Computed values

When Sc₂Co₃Cu₂Au₂ (#42) is calculated with BEEF-vdW, the net spin moment is 0.35 Bohr magnetons per atom.